DFT results

compound; symmetry; functional; remark; hole mass (harmonic mean over directions) [m_e]
ScAgF4; R-3m; GGA-PBE; doubtful; 5.160